Calculated properties

YSc₂In₂N₅ (space group Imm2, orthorhombic), -1% (001) biaxial strain by r²SCAN → calculated energy band gap 1.3 eV